Crystal	Theory	Remark	Result	experimental value
WSi2/Si(110), with C segregated at the interface	r2SCAN with HSE06 band edges	this method failed its lab check	electron barrier 0.58 eV; hole barrier 0.54 eV	-
In(101) in contact with Al-terminated LiAlO2(101)	r2SCAN+rVV10 with HSE06 band edges	-	electron barrier 2.89 eV	-
hcp Lu(10-10) on tetragonal BaAu2O4(100)	r2SCAN+rVV10 with HSE06 band edges	this method failed a lab check: a barrier's change between two metals on one substrate	electron barrier 1.04 eV; hole barrier 1.96 eV	-
Pd2Ge/AlGaN2(000-1)	r2SCAN with HSE06 band edges	this method failed its lab check	electron barrier 2.90 eV; hole barrier 1.28 eV	-
YB12 on BAs(001)	r2SCAN with HSE06 band edges	this method failed its lab check	electron barrier 1.40 eV; hole barrier 0.36 eV	-
Zr6FeAl2/Ge(111)	r2SCAN with HSE06 band edges	this method failed its lab check	electron barrier 0.47 eV; hole barrier 0.18 eV	-
W2B/O-terminated diamond(100)	r2SCAN with HSE06 band edges	this method failed its lab check	electron barrier 2.74 eV; hole barrier 2.55 eV	-
Cr3Si/Si(100), with As segregated at the interface	r2SCAN with HSE06 band edges	this method failed its lab check	electron barrier 0.51 eV; hole barrier 0.61 eV	-
NbO/Si(110)	r2SCAN with HSE06 band edges	this method failed its lab check	electron barrier 0.80 eV; hole barrier 0.32 eV	-
TiTe/ZnO(10-10)	r2SCAN with HSE06 band edges	this method failed its lab check	electron barrier -0.43 eV; hole barrier 2.93 eV	-
cubic TmAu(110) on zircon-type ZrSiO4(110)	r2SCAN+rVV10 with HSE06 band edges	this method failed a lab check: a barrier's change between two metals on one substrate; 4f levels left out	electron barrier 1.26 eV; hole barrier 5.23 eV	-
Ni2Si/Si(111), with Au segregated at the interface	r2SCAN with HSE06 band edges	this method failed its lab check	electron barrier 0.58 eV; hole barrier 0.54 eV	-
a-Ta0.9B0.1O2.4 gate dielectric on Si	r2SCAN with hybrid band edges	a learned potential made the glass; this method failed its lab check	electron barrier 0.536 eV; hole barrier 3.937 eV	-
C15 NdPt2(111) on monoclinic Sc2Si2O7(110)	r2SCAN+rVV10 with HSE06 band edges	this method failed a lab check: a barrier's change between two metals on one substrate; 4f levels left out	electron barrier 1.87 eV; hole barrier 4.52 eV	-
Ag/H-terminated diamond(100)	r2SCAN with HSE06 band edges	this method failed its lab check	electron barrier 4.78 eV; hole barrier 0.52 eV	-
cubic ZrRu(100) on rhombohedral LiCoO2(10-14)	r2SCAN+rVV10 with HSE06 band edges	this method failed a lab check: a barrier's change between two metals on one substrate	electron barrier 1.49 eV; hole barrier 2.76 eV	-
ZrOs2/SiGe(110)	r2SCAN with HSE06 band edges	this method failed its lab check	electron barrier 0.47 eV; hole barrier 0.57 eV	-
a-Nd0.6Si0.4O1.7 gate dielectric on 4H-SiC	r2SCAN with hybrid band edges	a learned potential made the glass; this method failed a lab check: barrier for electrons; 4f levels left out	electron barrier 1.451 eV	-
R-3m PdCoO2(01-12) on C2/m Ga2O3(100)	r2SCAN+rVV10 with HSE06 band edges	this method failed a lab check: a barrier's change between two metals on one substrate	electron barrier 0.63 eV; hole barrier 3.54 eV	PdCoO2 on Ga2O3 (β): Schottky barrier for electrons = 1.8 eV
a-HfO2 gate dielectric on SiGe	r2SCAN with hybrid band edges	a learned potential made the glass; this method failed its lab check	electron barrier 1.973 eV; hole barrier 3.378 eV	-
monoclinic TaSe3(10-1) on rhombohedral LaSb5O12(10-11)	r2SCAN+rVV10 with HSE06 band edges	this method failed a lab check: a barrier's change between two metals on one substrate	electron barrier 3.30 eV; hole barrier 1.40 eV	-
In(101) in contact with Sn-terminated SrSnO3(010)	r2SCAN+rVV10 with HSE06 band edges	-	electron barrier 0.46 eV	-
Bi(0001) in contact with tetragonal zirconia-type HfO2(101)	r2SCAN+rVV10 with HSE06 band edges	-	electron barrier 2.34 eV	-
ErPt3/Ge(111)	r2SCAN with HSE06 band edges	this method failed its lab check; 4f levels left out	electron barrier 0.68 eV; hole barrier -0.03 eV	-
NiSi2/diamond(100)	r2SCAN with HSE06 band edges	this method failed its lab check	electron barrier 4.75 eV; hole barrier 0.54 eV	-
YRh/6H-SiC(000-1)	r2SCAN with HSE06 band edges	this method failed its lab check	electron barrier 1.36 eV; hole barrier 1.55 eV	-
Bi(0001) in contact with CaMoO4(112)	r2SCAN+rVV10 with HSE06 band edges	-	electron barrier 0.60 eV	-
CoSi/AlN(0001)	r2SCAN with HSE06 band edges	this method failed its lab check	electron barrier 2.51 eV; hole barrier 3.10 eV	-
P42/n Nb3Si(120) on Fd-3m Si(100)	r2SCAN+rVV10 with HSE06 band edges	this method failed a lab check: a barrier's change between two metals on one substrate	electron barrier 0.49 eV; hole barrier 0.62 eV	-
YIn3/Ge(111)	r2SCAN with HSE06 band edges	this method failed its lab check	electron barrier 0.35 eV; hole barrier 0.30 eV	-
monolayer WSi2N4 on RhTe2	r2SCAN+rVV10 with HSE06 band edges	this method failed a lab check: a barrier's change between two contacts, against spectra	electron barrier 2.036 eV; hole barrier 0.658 eV	-
Zr2Ni/SiGe(110)	r2SCAN with HSE06 band edges	this method failed its lab check	electron barrier 0.60 eV; hole barrier 0.43 eV	-